* the reaction CH3OH* → CH2OH* + H* on Al-terminated θ-CuAl2(001): rev-vdW-DF2 (remark: not checked against measurements) reaction energy with each species adsorbed separately 0.31 eV
* P63mc ZnO containing 1.2×10²¹ cm⁻³ of Ti_Zn substitutional defects (2.78% of Zn sites), periodic array of neutral dopants, at the undoped r2SCAN lattice, no spin-orbit coupling: HSE06 on r²SCAN geometries (remark: not checked against measurements) mean energy of the second-lowest minority-spin Ti d level in the conduction band (above the valence band edge) 5.28 eV, bottom of the second-lowest minority-spin Ti d level in the conduction band (above the valence band edge) 4.97 eV, top of the second-lowest minority-spin Ti d level in the conduction band (above the valence band edge) 5.48 eV, filling of the second-lowest minority-spin Ti d level in the conduction band 0.0 %, share on Ti of the second-lowest minority-spin Ti d level in the conduction band 54 %
* surface reaction MoBr4_ads + Si_ads → MoBr3_ads + SiBr_ads on Si-terminated Mo3Si(110): rev-vdW-DF2 (remark: the saddle has no imaginary mode on a rigid slab; the barrier may be too low, as DFT didn't follow the whole path) Mo-Br bond length in the transition state (breaking bond) 3.81 angstrom, bromine-silicon distance in the activated complex (bond being formed) 2.80 angstrom, net Bader charge of the adsorbate at the transition state -0.96 e, ZPE difference between transition state and initial state -0.01 eV
* amorphous In-Ga-Zn-O (In:Ga:Zn = 2:3:1), O atom (neighbours Ga at 1.83 Å (which has 3 O), Ga at 1.90 Å (4 O), In at 2.48 Å (6 O); 3.06 Å from the defect) at an O vacancy holding one H (charge 0; as H on metal; the missing O was bonded to 1 In and 2 Ga; nearest metals Ga at 1.8 Å, Ga at 1.9 Å, In at 2.2 Å, Ga at 3.5 Å and Ga at 3.8 Å): r²SCAN (remark: a learned potential made the glass; this form is never the stable one in HSE06) s-channel spin population in the atom's projector augmented-wave sphere 0.004 electrons, on-site p spin magnetisation within the PAW radius 0.076 electrons
* Ga2S3 (monolayer, structure type α-In2Se3), at -2% biaxial strain, uniform polarization reversal at fixed lattice: DFT-LDA (remark: not checked against measurements) switching barrier 92.71 meV per 5-atom cell
* monolayer H-terminated Si(110) (one H per top Si atom) after uptake of a further 4.8 H atoms per nm², removal of one surface atom as SiH2(g), 1.25 nm² cell: r²SCAN+rVV10 (remark: not checked against measurements; a rebuilt layer, which a real surface needn't reach; an upper bound) lowest removal energy found among the sites, with any ligands supplied by the surface 2.84 eV
* BCC Mo(110)/FCC Cu(111) contact with 28.4 × 10¹⁴ atoms/cm² of interfacial oxygen, listed from the bottom up, matched at 11:14 surface cells, strained by up to 1.7%, each crystal's close-packed rows turned from the last one's by 4°: GGA-PBEsol (remark: the same calculation in r2SCAN missed its lab check; an idealized interface; the parted faces rebuild) interface-stack work of separation, weakest plane 0.54 J/m2
* Heusler ScPd2Sn (space group Fm-3m): RPBE + Boltzmann transport with electron-phonon scattering (remark: the same calculation in r2SCAN missed its lab check on Hall coefficients for a constant mean free path) ordinary R_H at 295 K (low-field limit, negative if electron-like) 7.33 ×10⁻¹⁰ m³/C, lattice-scattering-limited Hall mobility at 295 K 16 cm²/(V s)
* gaseous Te(tBu)2, name: bis(tert-butyl)tellurium: binary-encounter-Bethe (BEB) theory on Hartree-Fock orbitals with an ωB97M-V threshold (remark: not checked against measurements) 50 eV total electron ionisation (EI) cross-section 25.6 Å², 70 eV total electron ionisation (EI) cross-section 26.7 Å², 100 eV total electron ionisation (EI) cross-section 25.5 Å², 200 eV total electron ionisation (EI) cross-section 19.7 Å², 500 eV total electron ionisation (EI) cross-section 11.4 Å², 1000 eV total electron ionisation (EI) cross-section 6.83 Å²
* gas-phase dissociative electron attachment e⁻ + GeMe2 → GeMe + CH3⁻: B2GP-PLYP-D3(BJ)//ωB97X-D3(BJ) (remark: not checked against measurements; a structure keeps a stray imaginary mode) reaction threshold energy from thermochemistry at 0 K 2.73 eV
* the aqueous cleavage of the Si-O bond of Si(OH)F2-OSiH3 (a cluster model of SiO2) by HO2⁻ (keeping its O-O bond), 3 further explicit waters, etchant at 1 mol/L, associative path: DLPNO-CCSD(T)/CBS//B3LYP-D4 plus ωB97M-V/SMD solvation (remark: this method missed its lab check) ΔG of the reactant complex vs. separated reactants (25 °C) -36.3 kJ/mol, ΔG_TS1 relative to the sum of the isolated reactants (Si–O bond making, T = 25 °C) 13.1 kJ/mol, Gibbs free energy of the first intermediate (adduct) relative to the separated reactants at 25 °C -31.0 kJ/mol, Gibbs free energy of TS2 (Si–O bond formation) relative to the separated reactants at 25 °C 2.4 kJ/mol, relative free energy at 25 °C of the adduct formed as the second intermediate, with the sum of the isolated reactants set to zero 3.3 kJ/mol, ΔG(TS3, 2 H transfers) vs. separated reactants at 25 °C 48.6 kJ/mol
* amorphous SiO2 with 4.1 Si-CH3 per nm², F atom (bonded to C of the surface) of reacted ClF3 (split into ClF (with no bond to the surface), CH3F (with CH3 from the slab, with no bond to the surface) and F (on Si)), coverage 0.69 per nm²: PBEsol ΔSCF on r²SCAN+rVV10 geometries (remark: its lab check passed, but had no case like this; one small patch, and a learned potential made the glass; other products may be lower) BE(F 1s) relative to E_vac of the surface prior to adsorption (single-line experimental calibration) 691.22 eV
* Nb2N (space group P-31m), Ag replacing Nb (Ag_Nb): optB86b-vdW on r²SCAN geometries (remark: not checked against measurements) heat of solution of silver (references: bulk Ag and bulk Nb) 3.26 eV
* wurtzite GaN, N interstitial (N_i), charge -1, Cs symmetry, local vibrational mode: the 3rd highest of 5: r²SCAN fractional contribution of the defect's nitrogen atom to the kinetic energy of the mode 0.86, mode KE fraction on one Ga at 1.84 Å from defect N (higher of 2 values) 0.04, lower of the kinetic energy distribution (KED) fractions for the 2 gallium atoms 1.84 Å from the defect's nitrogen 0.04, polar angle θ of the displacement relative to c (defect N) 90 degrees
* multilayer WSe2 with 4 layers in AbA–BcB–CbC–BaB registry, sites lettered from the bottom, anions in capitals: DFT-LDA (remark: not checked against measurements) valence band maximum with respect to the top-surface vacuum level -5.147 eV, conduction band edge E_c relative to the vacuum level on the upper side -4.147 eV
* low-density a-InGaZnO4 model with ρ = 5.24 g·cm⁻³, In atom (bonded to 5 O; 3.35 Å from the defect) at interstitial H (charge -1; as H on metal; nearest metals Zn at 1.6 Å, Zn at 1.7 Å, In at 3.3 Å, Zn at 3.4 Å and Zn at 3.4 Å): r²SCAN (remark: not checked against measurements; a learned potential made the glass; usually not the lowest form at this charge; without the cell's charged background, about 0.2 eV higher per unit of positive charge; with the core hole its sign may differ) initial-state In 1s core-level binding energy shift relative to the In average in the defect-free film 0.31 eV, In 1s BE shift (initial state only, same atom, defective minus pristine) 0.04 eV
* Ir/Ta(110), single adatom at a close-packed step: transition-state theory on RPBE with PBEsol's prefactor (remark: the same calculation in r2SCAN+rVV10 missed its lab check on barriers; the prefactor is assumed, and may be tenfold off) Γ_ex per path for step descent at 25 °C 0.0022 s⁻¹, Γ_ex per path for step descent at 100 °C 2.0 s⁻¹, Γ_ex per path for step descent at 250 °C 4900 s⁻¹, Γ_ex per path for step descent at 400 °C 360000 s⁻¹
* an N dangling bond (backed by two Si) near the interface of Si3N4 on the polar faces of Al0.25Ga0.75N, 3.3 Å into the amorphous Si3N4 from interface 2, the N face, (000-1), of Al0.25Ga0.75N against Si3N4, total charge 0, reaction: N• + H2 → N-H + H: HISS (remark: one path at one site in one model; the released atom ends up bonded, not free; an end point may not be fully relaxed; not checked against measurements) asymptotic reaction energy (separated reactants to separated products) 0.02 eV
* SiH2OC(CF3)(CHC(CF3)(O))* → hfac* + SiH2* on Rh(211), hfac: hexafluoroacetylacetonate: rev-vdW-DF2 (remark: further bonds break past the saddle) O-Si bond length in the transition state (breaking bond) 2.27 angstrom, ν‡ (magnitude of the imaginary frequency, fixed slab) 48 1/cm, net Bader charge of the adsorbate at the transition state -0.47 e, ZPE difference between transition state and initial state -0.02 eV
* gas-phase dissociative electron attachment e⁻ + MoMeCl → MoMe⁻ + Cl: CCSD(T)//ωB97X-D3(BJ) (remark: not checked against measurements) reaction threshold energy from thermochemistry at 0 K 3.37 eV
* isolated slab of 6 cation layers cut parallel to the (001) plane of β-Ga2O3 (space group C2/m), indexed on a 12.2 × 3.0 × 5.8 Å cell, 2×1 cell, with 2 H2O taken up on each face per 37 Å² cell: LDA on r²SCAN+rVV10 geometries (remark: the same calculation in r2SCAN+rVV10 missed its lab check) surface energy (mean of both faces, relative to the crystal and free H2O at 0 K) -0.39 J/m2, binding energy per adsorbed H2O relative to the pristine film (negative for favorable binding) -2.430 eV
* amorphous In-Ga-Zn-O (In:Ga:Zn = 2:1:2), O atom (neighbours Zn at 1.88 Å (which has 3 O), Zn at 1.94 Å (4 O), In at 2.03 Å (6 O); 3.02 Å from the defect) at an O vacancy (charge 0; the missing O was bonded to 1 In and 3 Zn; nearest metals Zn at 1.5 Å, Zn at 1.6 Å, In at 2.0 Å, Zn at 3.1 Å and Ga at 3.6 Å): r²SCAN (remark: such values missed their lab check; a learned potential made the glass) nuclear quadrupole coupling constant C_Q of ¹⁷O 4.46 MHz, electric field gradient asymmetry parameter 0.71
* reaction IrCl(CO)3(g) + 3/2 HCHO(g) → Ir(s) + 9/2 CO(g) + H2(g) + HCl(g): r²SCAN+rVV10//rev-vdW-DF2 (remark: this method missed its lab check, putting depositions too far uphill) reaction energy (electronic) 2.71 eV, reaction Gibbs energy at 200 °C with all gaseous species at partial pressures of 1 bar -0.21 eV, reaction Gibbs energy at 300 °C with all gaseous species at partial pressures of 1 bar -0.74 eV, reaction Gibbs energy at 400 °C with all gaseous species at partial pressures of 1 bar -1.26 eV
* non-crystalline In-Zn oxide of metal composition In:Zn = 1:1, O atom (bonded to 4 In; 3.70 Å from the defect) at an O vacancy (charge 0; the missing O was bonded to 3 In and 1 Zn; nearest metals Zn at 1.9 Å, In at 2.1 Å, In at 2.2 Å, In at 2.7 Å and Zn at 3.3 Å): r²SCAN (remark: such values missed their lab check; a learned potential made the glass; the structure isn't a minimum in HSE06; it may ionize in a larger cell) nuclear quadrupole coupling constant C_Q of ¹⁷O 6.14 MHz, electric field gradient asymmetry parameter 0.45